Calculated properties

| Formula | Functional | Remark | Threshold voltage shift [V] | Thickness increment Δt [Å] | (E − E<sub>crystalline</sub> oxide) per cation [eV] |
|---|---|---|---|---|---|
| amorphous SiO<sub>2</sub>/largely crystalline HfO<sub>2</sub> stack with an Ge–Nb oxide layer, 50% Ge and 50% Nb | r2SCAN | a learned potential made the glass | -0.135 | 3.091 | 0.145 |
| amorphous SiO<sub>2</sub>/largely crystalline HfO<sub>2</sub> stack with an Tl–Al oxide layer, 75% Tl and 25% Al | r2SCAN | a learned potential made the glass | -1.077 | 2.556 | -0.474 |
| amorphous SiO<sub>2</sub>/largely crystalline HfO<sub>2</sub> stack with an Cs–Hg oxide layer, 50% Cs and 50% Hg | r2SCAN | a learned potential made the glass | -1.656 | 3.236 | -1.076 |
| amorphous SiO<sub>2</sub>/largely crystalline HfO<sub>2</sub> stack with an Pb–Sm oxide layer, 75% Pb and 25% Sm | r2SCAN | a learned potential made the glass | -0.701 | 3.064 | -0.388 |